DFT results

SnPb<sub>3</sub>S<sub>4</sub> [Pm-3m]; DFT (PBEsol); volume: 25.2 Å³/atom
ZnZr<sub>2</sub> [I4/mmm]; r2SCAN meta-GGA; density of states within about 0.2 eV of the Fermi level: 0.937 states/eV per atom; mean Fermi velocity: 3.347 10⁵ m/s